low-density amorphous InGaZnO4 (5.24 g/cm³), In atom (bonded to 5 O; 3.91 Å from the defect) at an O vacancy (charge +2; the missing O was bonded to 1 Ga and 2 Zn; nearest metals Zn at 1.9 Å, Zn at 2.0 Å, Ga at 2.2 Å, Zn at 3.3 Å and Ga at 3.5 Å) by r2SCAN meta-GGA (remark: not checked against measurements; a learned potential made the glass; without the cell's charged background, about 0.2 eV higher per unit of positive charge; with the core hole its sign may differ) → initial-state In 1s binding-energy shift (relative to its element's mean in the defect-free film) -0.06 eV, initial-state In 1s binding-energy shift (relative to the same atom without the defect) 0.28 eV